First-principles data

Within PET-OMAD-S (machine-learned potential), orthorhombic B2NP (Pmc21) is found to have a lowest zone-center optical phonon frequency (negative if imaginary) of 249.9 cm^-1.